First-principles data

Calculations on Mg2AgAlS4 (Ama2) with HSE06 yield a ΔE vs. I-42m order of 38.87 meV per atom.
Calculations on C6H4F8N2O6 (P-1) (-1.5% uniaxial strain along [100]) with HSE06+D3 yield a calculated band gap E_g of 6.4 eV.
Experimentally, ZnO (wurtzite, P63mc) has a band gap of 3.37 eV. With HSE06, we obtain for rock salt ZnO (Fm-3m) a calculated band gap E_g of 2.7 eV.
Calculations on V2SSe3 (Pmm2) with r²SCAN+rVV10 (remark: doubtful: so small a gap may close between the k-points) yield a calculated band gap E_g of 0.1 eV.
Calculations on C8H7BrO2 (P-1) (-1% biaxial strain in the (001) plane) with r²SCAN+D3(BJ) yield a calculated direct band gap of 2.571 eV.
With PBEsol, we obtain for tetragonal Re₃Fe₇Ni₂Pd₂ (P4mm) a total magnetic moment per atom of 1.1 μB/atom.
Calculations on trigonal Hf₆NO (P-3) ((0001) in-plane biaxial strain of +2%) with r2SCAN (remark: doubtful) yield an energy relative to the unstrained structure of 12.91 meV per atom.
With HSE06, we obtain for Na2InGaSe4 (Amm2) a density ρ of 3.951 g cm⁻³, an average nearest-neighbor distance of 2.563 Å, a lattice parameter along the a axis of 4.060 Å, a lattice constant b of 8.134 Å, a lattice constant c of 13.91 Å and a Se-site bond distance averaged over the first neighbor shell of 2.652 Å.
With GFN1-xTB (tight binding), we obtain for monoclinic HfTi₃Se₈ (C2/m) (remark: doubtful: it relaxed to a cell whose proportions differ from the given one's by over 8%) a DOS within ~0.4 eV of E_F of 1.636 states/eV per atom.
With revPBE0, we obtain for trigonal MnPdPtO₆ (P-31m) (remark: not the ground state) a total magnetic moment per atom of 0.3 μB/atom.
Calculations on rhombohedral La₂S₂Se (R-3m) with rev-vdW-DF2 yield a ΔE_f of -2.1 eV per atom.
With revTPSS, we obtain for tetragonal Mg₂ZrTiO₆ (P4/mmm) (remark: doubtful) a hole eff. mass (directional harmonic avg.) of 1.614 m₀.
With vdW-DF2, we obtain for Ag2Cu5 (C2/c) a DOS within ~0.4 eV of E_F of 0.291 states/eV per atom.
With BEEF-vdW, we obtain for orthorhombic TaAl₂O₄ (Imma) (remark: doubtful: it includes the strain energy of another functional's geometry) a ΔE_f of -2.2 eV per atom.
With PBEsol, we obtain for tetragonal CsMg₂Cd₂As₃ (P-4m2) a bulk elastic modulus of 30 GPa.
Calculations on monoclinic Pb₂LaTaO₆ (C2/m) with PBEsol yield a ΔE_f of -2.4 eV per atom.